the gas-phase reaction Mo((CH3)3CN)2(N(CH3)2)2 → MoH((CH3)3CN)2(N(CH3)2) + CH3NCH2 was studied in PBE0-D3(BJ) (remark: not checked against measurements), where its reaction enthalpy at 298 K equals 162.1 kJ/mol and its reaction entropy at 298 K and 1 bar equals 173 J/(mol K).
Within PBE0-D3(BJ)//ωB97X-D3(BJ), Al(CH3)3 + SiH2 → Al(SiH2CH3)(CH3)2 (insertion, gas phase) is found to have a reaction enthalpy at 298 K of -240.4 kJ/mol.
the gas-phase reaction HF + cyclo[OSiH2OSiH2OSiH2OSiH2] → HOSiH2OSiH2OSiH2OSiH2F (second reactant: a molecular model of a siloxane ring of four Si; surface modeled: silica) was studied in PW6B95-D3(BJ)//ωB97X-D3(BJ) (remark: not checked against measurements), where its reaction enthalpy at 298 K equals -41.7 kJ/mol.
the gas-phase ligand exchange SiCl(CH3)3 + SiH3N(CH3)2 → SiCl(CH3)2(N(CH3)2) + SiH3CH3 was studied in ωB97M-V//ωB97X-D3(BJ) (remark: not checked against measurements), where its reaction enthalpy at 298 K equals -16.0 kJ/mol, its Gibbs energy of reaction at 100 °C and 1 bar equals -11.6 kJ/mol, its Gibbs energy of reaction at 200 °C and 1 bar equals -9.9 kJ/mol, its Gibbs energy of reaction at 300 °C and 1 bar equals -8.2 kJ/mol and its Gibbs energy of reaction at 400 °C and 1 bar equals -6.4 kJ/mol.
the gas-phase abstraction Mo(N(CH3)2)4 + OH → Mo(CH3NCH2)(N(CH3)2)3 + H2O was studied in ωB97M-V//ωB97X-D3(BJ) (remark: this method missed its lab check on transition metals' reaction enthalpies), where its reaction enthalpy at 298 K equals -189.3 kJ/mol, its Gibbs energy of reaction at 100 °C and 1 bar equals -194.5 kJ/mol, its Gibbs energy of reaction at 200 °C and 1 bar equals -196.4 kJ/mol, its Gibbs energy of reaction at 300 °C and 1 bar equals -198.3 kJ/mol and its Gibbs energy of reaction at 400 °C and 1 bar equals -200.3 kJ/mol.
Within ωB97M(2)//PBE0-D3(BJ), the gas-phase reaction CoI2 + H2 → CoHI + HI (remark: not checked against measurements; spin-orbit coupling is treated only roughly) is found to have a reaction enthalpy at 298 K of 177.5 kJ/mol.
the gas-phase reaction MoOF4 + SiH3OH → Mo(OSiH3)(OH)F4 (second reactant: a molecular model of a lone silanol, in its smallest model; surface modeled: silica) was studied in PBE0-D3(BJ)//ωB97X-D3(BJ) (remark: not checked against measurements), where its reaction enthalpy at 298 K equals 12.9 kJ/mol.
the gas-phase reaction BHF2 → BF + HF was studied in r2SCAN+rVV10//PBE0-D3(BJ) (remark: not checked against measurements), where its reaction enthalpy at 298 K equals 385.6 kJ/mol.